Calculated properties

r2SCAN gives Fe3NiIr4 [I4/mmm] a nearest neighbours (Fe–Ir) of 2.60 Å and a nearest neighbours (Ni–Ir) of 2.60 Å.

r2SCAN+rVV10 gives bismuth antimonide [Pmma] a nearest neighbours (Sb–Sb) of 2.90 Å and a nearest neighbours (Bi–Bi) of 3.02 Å.

r2SCAN+U gives CaPuF6 [R-3m] a nearest neighbours (Pu–F) of 2.16 Å and a nearest neighbours (Ca–F) of 2.25 Å.

r2SCAN predicts that Cr2Cu3Sb4 [P63/mmc] has a nearest neighbours (Cr–Sb) of 2.61 Å, a nearest neighbours (Cr–Cr) of 2.65 Å and a nearest neighbours (Cu–Cu) of 2.65 Å.

r2SCAN predicts that Pr2Ti3O8Cl2 [Pbcn] has a nearest neighbours (Ti–O) of 1.78 Å, a nearest neighbours (Pr–O) of 2.35 Å and a nearest neighbours (Pr–Cl) of 2.84 Å.

r2SCAN gives Na3O(OH) [Ima2] a nearest neighbours (O–H) of 0.97 Å and a nearest neighbours (Na–O) of 2.27 Å.

r2SCAN+U predicts that RbSr2Cr2F11 [I4/mmm] has a nearest neighbours (Cr–F) of 1.88 Å, a nearest neighbours (Sr–F) of 2.64 Å and a nearest neighbours (Rb–F) of 2.98 Å.

r2SCAN predicts that LiY2AgSe4 [P2/m] has a nearest neighbours (Y–Se) of 2.85 Å, a nearest neighbours (Li–Se) of 2.88 Å and a nearest neighbours (Ag–Se) of 2.89 Å.